When amorphous Si78Li16Ti6 oxide is calculated with r²SCAN (remark: a learned potential made the glass), the ε(0) is 5.26.